DFT results

* diffusion of the Al self-interstitial along the Σ7 (321)[-111] symmetric tilt grain boundary in CsCl-type RuAl: RPBE (remark: not checked against measurements; a path might leave an antisite behind; may depend on the cell's width; the defect's lowest form includes an antisite, and might come apart) migration barrier in the easiest direction minus the bulk's 0.57 eV, migration barrier in the easiest direction minus the bulk's, plus the segregation energy -3.25 eV